First-principles data

| formula | symmetry | case | theory | remark | result |
|---|---|---|---|---|---|
| (2×1)-reconstructed Si0.5Ge0.5(100) with each dimer atom capped by one H | - | reaction PH3 → PH2* + H* (opening one of the surface's Si-Ge bonds), 1.22 nm² cell, gas at 10 Pa | transition-state theory on ωB97M-V//r2SCAN+rVV10 | r2SCAN+rVV10 missed its lab check on sticking probabilities; one random arrangement of the alloy | activation energy for reaction out of the adsorbed state from the Arrhenius equation at 250 °C 1.86 eV; decadic logarithm of the rate coefficient in s⁻¹ for reaction out of the adsorbed state at 250 °C -6.8; base-10 logarithm of the reverse rate coefficient in s⁻¹ at 250 °C -5.9; log10 of the forward turnover frequency in s⁻¹ at 250 °C, neglecting the reverse reaction -14.6 |
| clean W(110) | - | reaction HfCp(NMe2)3 → Hf(C5H5)(NMe2)2* + NMe2* (HfCp(NMe2)3 = (cyclopentadienyl)tris(dimethylamido)hafnium), 1.13 nm² cell, gas at 10 Pa | transition-state theory on rev-vdW-DF2//r2SCAN+rVV10 | this method missed its lab check on sticking probabilities; crowded by its periodic images; the adsorbed molecule has a nearly broken bond; the product can fall back, so it assumes a further step that takes 1 s; with estimated vibrations | common logarithm of the net per-site reaction rate in s⁻¹ at 150 °C, competition from other reactions ignored -3.2; common logarithm of the net per-site reaction rate in s⁻¹ at 250 °C, competition from other reactions ignored -1.2; common logarithm of the net per-site reaction rate in s⁻¹ at 350 °C, competition from other reactions ignored -1.3; common logarithm of the net per-site reaction rate in s⁻¹ at 450 °C, competition from other reactions ignored -1.4 |
| fluorinated m-HfO2(-111) (18.3 F/nm²) | - | one impact of a neutral 15 eV Ar atom, incident along the normal, aimed at a point 0.1 Å from the highest atom, which is F, on a line that passes 0.08 Å from F 1.8 Å above the top and 0.69 Å from Hf at the top, slab at 0 K, at the moment of the greatest force on the projectile | RPBE on r2SCAN geometries | not checked against measurements; one trajectory, not a mean | potential energy relative to the slab at rest and the projectile at infinity 8.54 eV |
| surface reaction C2H5* + O* ⟶ CH3CH* + OH* on the Pt(111) slab | - | - | r2SCAN+rVV10//rev-vdW-DF2 | the same calculation in rev-vdW-DF2 missed its lab check | reaction barrier referenced to the separately adsorbed reactants 1.43 eV |
| the gas-phase dissociative electron attachment e⁻ + AlPhCl → AlCl⁻ + Ph | - | - | B2GP-PLYP-D3(BJ)//ωB97X-D3(BJ) | not checked against measurements | 0 K thermochemical threshold energy 1.90 eV |
| bare TiN(100) | - | reaction MoCl5 → MoCl5* (between the inhibitors) at a full inhibitor layer of 1-hexyne (bound by BuCCH → C6H9* + ½ H2; 5.6 per nm²), 1.78 nm² cell | optB88-vdW//r2SCAN+rVV10 | not checked against measurements; other bonds change too; the inhibitors move aside, over an unknown barrier | adsorbed-product state energy with respect to the isolated reactants -2.17 eV |
| amorphous Ta2O5 with 4.7 OH/nm² | - | reaction O-H* + HfCpCl3 → O-HfCl3* + CpH (HfCpCl3 = trichloro(cyclopentadienyl)hafnium), 1.27 nm² cell | HSE06-D3(BJ)//r2SCAN+rVV10 | r2SCAN+rVV10 missed its lab check on barriers; includes a surface proton's move; one patch of a glass that a learned potential made; other bonds change too; the slab has a lower form | activation barrier relative to the adsorbed state 1.44 eV |
| GaAl7N8 | Cm | Pt on Al's site, an ordered alloy, on the 2a site with 4 N neighbours at a mean 1.90 Å | r2SCAN with HSE06 band edges | spin-orbit coupling matters here, and is left out; less sure for a partly filled d or f shell; the host's gap may be too narrow | transition level ε(-/2-) measured from the VBM 3.67 eV; transition level ε(-/2-) measured down from the CBM 1.56 eV |
| clean Al(100) surface after uptake of 12.6 H atoms/nm² | - | removal of one surface atom as AlH3(g), 1.27 nm² cell | r2SCAN+rVV10 | not checked against measurements; an upper bound | ΔE_rem (minimum over sites found, any ligands supplied by the surface) 2.04 eV |
| β-Si3N4(0001) with 6.0 × 10¹⁴ cm⁻² OH and 6.0 × 10¹⁴ cm⁻² NH | - | reaction O-H* + HfCp2Me2 → O-Hf(C5H5)2Me* + CH4 (HfCp2Me2 = bis(cyclopentadienyl)dimethylhafnium), 1.50 nm² cell, gas at 10 Pa | transition-state theory on optB88-vdW//r2SCAN+rVV10 | r2SCAN+rVV10 missed its lab check on sticking probabilities; the slab has a lower form | activation energy for reaction out of the adsorbed state from the Arrhenius equation at 250 °C 0.30 eV; decadic logarithm of the rate coefficient in s⁻¹ for reaction out of the adsorbed state at 250 °C 9.1; base-10 logarithm of the reverse rate coefficient in s⁻¹ at 250 °C -10.8; log10 of the reaction probability at 250 °C -2.0 |
| Rh(CH2CHCH2)(CO)2(ads) on Rh(111) | - | - | r2SCAN+rVV10//rev-vdW-DF2 | the same calculation in rev-vdW-DF2 missed its lab check on binding energies; the slab's lower magnetic state isn't used | G_ads (harmonic), 10 Pa, 200 °C -2.34 eV; G_ads (harmonic), 10 Pa, 300 °C -2.05 eV; G_ads (harmonic), 10 Pa, 400 °C -1.76 eV |
| monoclinic (P21/c) Hf0.5Zr0.5O2 with uncompensated vacancies on 1.56% of the O sites | - | clamped to the polar phase's (001) plane at +2% biaxial strain, in its own lowest orientation, one quasi-random Hf16Zr16O63 cell | r2SCAN+rVV10 | not checked against measurements | average low-frequency dielectric constant at constant strain 18.3; static out-of-plane κ at fixed strain, long and twofold axes in the film plane 21.0; ε∞ (mean) 4.87; ε_min^S (static, smallest principal value) 15.3; intermediate principal low-frequency dielectric constant at constant strain, ionic plus electronic 18.6; largest principal static relative permittivity ε^S 21.1 |